Calculated properties

## GeSb2Te4, sheet, +2% biaxial strain in its plane
WC results
remark: doubtful
E_vac − E_CBM: 4.69 eV

## CuNb in R-3m, No. 166
PET-OMat-S (machine-learned potential) results
second-order elastic constant C11: 156.0 GPa
second-order elastic constant C12: 186.4 GPa
second-order elastic constant C13: 94.42 GPa
second-order elastic constant C33: 240.6 GPa
second-order elastic constant C44: 41.81 GPa